α-cristobalite SiO2(101) surface with 4.9 single silanol groups per nm², N atom (in C10H24N3W; bonded to 2 C and W) of the adsorbed product of the step O-H* + W(NtBu)2(NMe2)2 → O-W(NtBu)2(NMe2)* + HNMe2, adsorbed at an areal density of 0.61/nm² by HSE06 ΔSCF on r2SCAN+rVV10 geometries (remark: not checked against measurements; the product may have lower forms) => core-level N 1s binding-energy shift (relative to N bonded to 2 C and W in gaseous W(NtBu)2(NMe2)2) 0.77 eV
clean W(110) surface, N atom (bonded to 2 C, and to W of the surface) of intact adsorbed pyridine, adsorbed at an areal density of 0.88/nm² by r2SCAN ΔSCF on r2SCAN+rVV10 geometries (remark: not checked against measurements) => core-level N 1s binding-energy shift (relative to N bonded to 2 C in gaseous pyridine, after adding the adsorbate-free surface's work function) -1.67 eV, initial-state part of the N 1s shift (relative to N bonded to 2 C in gaseous pyridine, after adding the adsorbate-free surface's work function) 1.61 eV, final-state (screening) part of the N 1s shift (relative to N bonded to 2 C in gaseous pyridine, after adding the adsorbate-free surface's work function) -3.28 eV
0.25 ML O(hcp)/Ru(0001)-(2×2), N atom (in C6H14NSi; bonded to 2 C and Si) of reacted SiH3(NiPr2) (split into C6H14NSi (on O and Ru) and 3 × H (on Ru)), adsorbed at an areal density of 0.99/nm² by RPBE ΔSCF on r2SCAN+rVV10 geometries (remark: not checked against measurements; other products may be lower) => chemical shift of the nitrogen 1s binding energy relative to nitrogen bound to 2 C and Si in SiH3(NiPr2) vapour, after adding the work function that the surface has before adsorption -0.89 eV
β-Ga2O3 (C2/m), N_O–C_O, charge +3, on the O site with 3 Ga at 1.84 to 1.94 Å, atom: N with 1 C at 1.29 Å and 2 Ga at 1.97 to 2.06 Å, part of the defect by HSE06 ΔSCF on r2SCAN geometries (remark: such values missed their lab check) => N 1s core-level shift with respect to N_O in the -1 charge state 3.62 eV
Si2N2O (Cmc21), C on N's site next to a vacancy of O, charge -1, atom: N with 3 Si at 1.70 to 1.75 Å, 2.8 Å from the defect by r2SCAN ΔSCF (remark: such values missed their lab check) => N 1s core-level shift relative to the perfect crystal -0.96 eV, initial-state contribution to the N 1s core-level shift relative to the perfect crystal -0.91 eV, final-state relaxation contribution to the N 1s BE shift from the perfect-lattice value -0.05 eV
clean Mo(110) surface, N atom (bonded to 2 C and Sn; one of 2 alike) of intact adsorbed Sn(NMe2)4, adsorbed at an areal density of 0.89/nm² by RPBE ΔSCF on r2SCAN+rVV10 geometries (remark: not checked against measurements; at best metastable, as a reacted form is lower) => Fermi-referenced nitrogen 1s binding energy plus the adsorbate-free surface's work function, minus the 1s binding energy of nitrogen bonded to 2 C and Sn in gaseous Sn(NMe2)4 -1.23 eV
bare monoclinic HfO2(-111), N atom (in C3H8N; bonded to 2 C, and to Hf of the surface) of the adsorbed product of the step Hf(NEtMe)4 → Hf(NEtMe)3* + NEtMe*, coverage 0.76 per nm² by r2SCAN ΔSCF on r2SCAN+rVV10 geometries (remark: not checked against measurements; the product may have lower forms) => N 1s binding energy shift vs. N bound to 2 C and Hf in gaseous TEMAH -0.81 eV, nitrogen 1s chemical shift (initial-state part only) vs. N bonded to 2 C and Hf in gas-phase tetrakis(ethylmethylamino)hafnium 0.21 eV, ΔBE_final-state(N 1s) relative to N bonded to 2 C and Hf in TEMAHf(g) -1.02 eV
bare β-Si3N4(0001), N atom (bonded to 2 C, and to Si of the surface) of intact adsorbed pyridine, coverage 0.67 per nm² by r2SCAN ΔSCF on r2SCAN+rVV10 geometries (remark: not checked against measurements; the surface is metastable, as it has a lower form) => core-level N 1s binding-energy shift (relative to N bonded to 2 C in gaseous pyridine) -0.91 eV, initial-state part of the N 1s shift (relative to N bonded to 2 C in gaseous pyridine) 0.68 eV, final-state (screening) part of the N 1s shift (relative to N bonded to 2 C in gaseous pyridine) -1.59 eV
wurtzite GaN (P63mc), Sn_Ga–F_N, charge +1, atom: N with 3 Ga at 1.93 to 1.95 Å and 1 Sn at 2.12 Å, 2.1 Å from the defect by r2SCAN ΔSCF (remark: such values missed their lab check) => N 1s core-level shift relative to the perfect crystal 0.20 eV, initial-state contribution to the N 1s core-level shift relative to the perfect crystal 0.35 eV, final-state relaxation contribution to the N 1s BE shift from the perfect-lattice value -0.15 eV
bare RuAl (110) substrate, N atom (bonded to 2 C and Si, and to Ru of the surface; one of 2 alike) of intact adsorbed SiH2(NMe2)2, adsorbed at an areal density of 1.00/nm² by r2SCAN ΔSCF on r2SCAN+rVV10 geometries (remark: not checked against measurements; at best metastable, as a reacted form is lower) => core-level N 1s binding-energy shift (relative to N bonded to 2 C and Si in gaseous SiH2(NMe2)2, after adding the adsorbate-free surface's work function) -1.01 eV, initial-state part of the N 1s shift (relative to N bonded to 2 C and Si in gaseous SiH2(NMe2)2, after adding the adsorbate-free surface's work function) 1.78 eV, final-state (screening) part of the N 1s shift (relative to N bonded to 2 C and Si in gaseous SiH2(NMe2)2, after adding the adsorbate-free surface's work function) -2.79 eV
pristine p(2×2)-reconstructed Ge(100) with buckled dimers, N atom (in C6H18HfN3; bonded to 2 C and Hf; one of 2 alike) of the adsorbed product of the step Hf(NMe2)4 → Hf(NMe2)3* + NMe2*, adsorbed at an areal density of 0.78/nm² by HSE06 ΔSCF on r2SCAN+rVV10 geometries (remark: not checked against measurements; the product may have lower forms) => N 1s CLS vs. the N site with one Hf and 2 C as bonded neighbours in gas-phase TDMAHf 0.21 eV
wurtzite AlN (P63mc), B on Al's site, charge 0, atom: N with 1 B at 1.68 Å and 3 Al at 1.93 to 1.94 Å, 1.7 Å from the defect by HSE06 ΔSCF on r2SCAN geometries (remark: such values missed their lab check) => N 1s core-level shift relative to the perfect crystal 0.25 eV
ordered Hf0.5Zr0.5O2 (Pc), N_i center, polar orthorhombic phase, Hf and Zr in alternate (001) planes, charge +3, atom: N with 3 O at 1.43 Å, 2 Hf at 2.26 to 2.38 Å and 1 Zr at 2.93 Å, part of the defect by r2SCAN ΔSCF (remark: such values missed their lab check) => N 1s core-level shift with respect to N_O in the -1 charge state 9.56 eV, initial-state component of the N 1s XPS chemical shift, referenced to nitrogen substituting for oxygen in the -1 charge state 8.72 eV, final-state relaxation contribution to the N 1s BE shift (reference: N on the O sublattice at charge -1) 0.84 eV
Si(100)-(2×1), with one OH and one H on each dimer, and every OH on the same side of the row, N atom (in C2H6N; bonded to 2 C, and to Si of the surface) of reacted Sn(NMe2)4 (split into C6H19N3Sn (with H from the slab, on Si) and C2H6N (on Si)), coverage 0.85 per nm² by HSE06 ΔSCF on r2SCAN+rVV10 geometries (remark: not checked against measurements; other products may be lower) => N 1s core-level shift (CLS) referenced to N with 2 C and one Sn as bonded neighbors in the isolated Sn(NMe2)4 molecule -0.43 eV
alpha-Al2O3, N_O–C_Al, charge -2, atom: N with 1 C at 1.22 Å and 3 Al at 1.91 to 2.10 Å, part of the defect by HSE06 ΔSCF on r2SCAN geometries (remark: such values missed their lab check) => N 1s core-level shift with respect to N_O in the -1 charge state 2.92 eV
4H-SiC, N_i center, 4H polytype, charge +1, on the C site with 4 Si at 1.88 to 1.90 Å, atom: N with 1 C at 1.33 Å and 2 Si at 1.73 to 1.77 Å, part of the defect by HSE06 ΔSCF on r2SCAN geometries (remark: such values missed their lab check) => N 1s core-level shift with respect to N_C in the +1 charge state -0.89 eV
bare NiAl (110) substrate, N atom (bonded to 2 C and Si, and to Al of the surface; one of 2 alike) of intact adsorbed SiMe2(NMe2)2, adsorbed at an areal density of 1.08/nm² by r2SCAN ΔSCF on r2SCAN+rVV10 geometries (remark: not checked against measurements; the hole is probably overscreened in this small cell) => vacuum-referenced N 1s binding-energy shift (work function of the adsorbate-free surface added) vs. gas-phase SiMe2(NMe2)2 (N bonded to 2 C and Si) 1.04 eV, final-state (screening) part of the N 1s shift (relative to N bonded to 2 C and Si in gaseous SiMe2(NMe2)2, after adding the adsorbate-free surface's work function) -2.18 eV